compound & symmetry & method & heat of formation [eV per atom] \\
\hline
Ca2Ge3MgPt4 & No. 115 & DFT-HSE06 & -0.90 \\
Ag2Mg3P2Se & No. 123 & DFT-r2SCAN & -0.51 \\
CaF6InV & No. 149 & DFT-r2SCAN & -3.22 \\
AuK5O2Se & No. 123 & DFT-PBEsol & -1.10 \\